DFT-HSE06 predicts that N_As in CuAu-ordered GaAlAs2 (ordered alloy) has a N–Al nearest-neighbour bond length for charge 0 of 1.97 Å and a displacement of N from the lattice site in charge state 0 of 0.05 Å.